First-principles data

ScAl3C3 (P63/mmc) by r²SCAN+rVV10 → net magnetic moment μ 0.0 μ_B/atom
KTiTaO<sub>5</sub> (Pnma), pair: Ta Ti by a learned potential, in random cells that it relaxed and DFT didn't → MLIP ordering energy (MLIP-relaxed cells, no DFT relaxation) 15 meV atom⁻¹
Ba<sub>2</sub>O(110) surface (P4/nmm) by r²SCAN+rVV10 → WF 2.1 eV
Sc<sub>6</sub>Ni<sub>16</sub>Si<sub>7</sub> G-phase by r2SCAN → ΔH<sub>f</sub> -0.8 eV per atom